Compound & Space group & System & Theory & Remark & Result \\
\hline
AuAl$_{2}$ & Fm-3m & point defect Cu$_{Au}$, chemical potentials bounded by the elemental phases or spontaneous vacancy formation, competing compounds not considered & r²SCAN & not checked against measurements & dissolution energy of Cu from bulk Cu (Au-rich) 0.91 eV; dissolution energy of Cu from bulk Cu (Al-rich) -0.55 eV \\
ZrC & Fm-3m & interstitial Rh & r²SCAN & not checked against measurements; it pushes an atom of C off its site & dissolution energy of Rh, referenced to bulk Rh 6.33 eV \\
an extra Ni atom in amorphous MgSiO3 & - & charge +1, Fermi level at mid-gap, mean over cells' lowest sites & HSE06 on r2SCAN geometries & not checked against measurements; a learned potential made the glass; the glass settled further in some cells & solution energy relative to an isolated Ni atom -3.10 eV \\
RuTi & Pm-3m & point defect F$_{i}$, most stable position, F coordination: 2 Ru + 4 Ti, F precursor: HF, by-product: H$_{2}$ & r²SCAN & not checked against measurements & dissolution energy neglecting zero-point vibrations 3.44 eV; heat of solution with zero-point correction 3.38 eV \\
P interstitial in a-Ta$_{50}$C$_{25}$N$_{25}$ & - & relaxation started from the biggest holes in the network, averaged over sites & RPBE on r2SCAN geometries & not checked against measurements; a learned potential made the glass; the glass settled further at some sites & heat of solution relative to bulk P 0.42 eV \\
Ni2Si & Pnma & Bi on Ni's site, the lowest of the inequivalent sites & RPBE on r2SCAN geometries & not checked against measurements & dissolution energy of Bi with elemental bulk Bi and Ni as reference states 5.20 eV \\
Ru interstitial in a-La$_{2}$O$_{3}$ & - & q = +4, midgap Fermi level, mean over the most stable site in each supercell & PBEsol on r2SCAN geometries & not checked against measurements; a learned potential made the glass; the glass settled further in some cells; this method may prefer other sites & heat of solution relative to bulk Ru 2.41 eV \\
ScAl & Pm-3m & point defect Mg$_{Al}$ & r²SCAN & not checked against measurements & dissolution energy of Mg with elemental bulk Mg and Al as reference states 0.55 eV \\
NiSi$_{2}$ & Fm-3m & point defect Bi$_{Si}$ & r²SCAN & not checked against measurements & dissolution energy of Bi with elemental bulk Bi and Si as reference states 3.23 eV \\
TiSi & Pnma & point defect Hf$_{Si}$ & optB86b-vdW on r2SCAN geometries & not checked against measurements & dissolution energy of Hf with elemental bulk Hf and Si as reference states 3.65 eV \\
TiC & Fm-3m & bound Ar–vacancy pair, with the vacancy on the C site,, Ar neighbors: 6 Ti + 12 C, incl. vacancy formation energy, μ(Ar) from Ar(g), μ(C) from elemental C & r2SCAN+rVV10 on rescaled r2SCAN geometries & not checked against measurements & dissolution energy neglecting zero-point vibrations 6.10 eV; zero-point-corrected dissolution energy (zero-point term from r²SCAN) 6.15 eV \\
TaN & P-62m & point defect Sc$_{Ta}$, most favorable crystallographically distinct site & optB86b-vdW on r2SCAN geometries & not checked against measurements; may not be converged with the cell's size & dissolution energy of Sc with elemental bulk Sc and Ta as reference states -1.96 eV \\